ordered Ba₀.₅Sr₀.₅Hf₀.₅Ti₀.₅O₃ (space group F4̄3m), -2.25% biaxial strain in the (001) plane
functional: MACE-MPA-0 (machine-learned potential)
volume: 13.2 Å³ per atom

KEuAu₂As₂ (space group P3̄m1)
functional: PET-OMat-S (machine-learned potential)
elastic constant C44: 13.34 GPa

BaSrZr2O6 (space group P4/mmm), +1.2% biaxial strain in the (001) plane
functional: PET-OMat-S+D3(BJ) (machine-learned potential)
volume: 14.9 Å³ per atom

zincblende CdSe
functional: GLLB-SC
theoretical smallest direct gap: 1.444 eV
measured: band gap = 1.7 eV (zincblende, 300 K)

ordered Zr₀.₅Ti₀.₅O₂ (space group P2/c), +2% biaxial strain in the (010) plane
functional: DFT-PBEsol
longest distance from Zr to its first shell of neighbours: 2.123 Å
strain normal to the (010) plane: -2.402 %

AlSb
functional: GW (G₀W₀@LDA)
theoretical band gap: 1.65 eV
measured: band gap = 1.6 eV (zincblende, 0 K)

ZrSiGe₂ (space group P4̄m2)
functional: DFT-PBEsol
volume: 24.4 Å³ per atom

ordered PbZr₀.₅Hf₀.₅O₃ (space group P4/mmm)
functional: DFT-PBE
remark: doubtful
hole mass (harmonic mean over directions): 0.436 m_e

MnFeCo₆ (space group P4/mmm), -0.8% biaxial strain in the (110) plane
functional: DFT-PBE
remark: doubtful
magnetic moment: 0.91 μB per atom

2H-CuAlO2 (space group P63/mmc), -1.5% uniaxial strain along [0001]
functional: DFT-PBEsol
energy relative to the unstrained cell: 4.061 meV/atom

rhombohedral CdSnO₃
functional: DFT-PBE
energy relative to the C2/m structure: -81.12 meV/atom

MgY₂Te₄ (space group P6̄m2), -1% biaxial strain in the (0001) plane
functional: DFT-r2SCAN
theoretical band gap: 1.31 eV

MoReS₃Se (space group P6̄m2)
functional: r²SCAN+rVV10
density of states within about 0.4 eV of the Fermi level: 0.374 states/eV per atom

Mn2CoNi (space group Pmmm), -0.5% biaxial strain in the (001) plane
functional: DFT-PBEsol
volume: 10.5 Å³ per atom

InBAs2 (space group P3m1)
functional: LAK
density of states within about 0.2 eV of the Fermi level: 0.093 states/eV per atom

KBiTi₂O₆ (space group Fm3̄m), at 6 GPa
functional: DFT-PBE
remark: doubtful
hole mass (harmonic mean over directions): 1.425 m_e

ordered KGeP₀.₅Sb₀.₅ (space group P3m1)
functional: DFT-PBE
volume: 29.5 Å³ per atom

CdI2-type RhTe₂
functional: MACE-MPA-0 (machine-learned potential)
lowest optical phonon at the zone centre (negative if imaginary): 109.3 cm⁻¹

In2BP2As (space group Imm2)
functional: DFT (LDA)
theoretical band gap: 0.21 eV

TiHf₂C₂N (space group I4mm)
functional: MACE-MPA-0 (machine-learned potential)
volume: 11.5 Å³ per atom

ZrTiN₂O (space group Cc), -1% biaxial strain in the (001) plane
functional: DFT-PBE
hole mass (harmonic mean over directions): 1.576 m_e
energy relative to the unstrained cell: 3.043 meV/atom
mean in-plane stress, positive in tension: -4.186 GPa

spinel Mg₂VO₄, no spin
functional: PBE+U
remark: doubtful: it includes the strain energy of another functional's geometry
energy relative to the ferromagnetic start: 800.5 meV per V atom

AuInSe₂ (space group P4̄m2)
functional: DFT-r2SCAN
volume: 27.6 Å³ per atom

ordered Ge₂.₅Si₀.₅N₄ (space group F4̄3m)
functional: revPBE
theoretical smallest direct gap: 1.966 eV